crystal  system  functional  remark  ΔE_seg for the lowest-energy segregation site, bulk NiAl substitutional reference (negative = attractive) [eV]
Mn substituting for Al at the Σ3 (112)[1-10] symmetric tilt grain boundary in CsCl-type NiAl  one solute atom per 0.80 nm²  RPBE  not checked against measurements  -0.14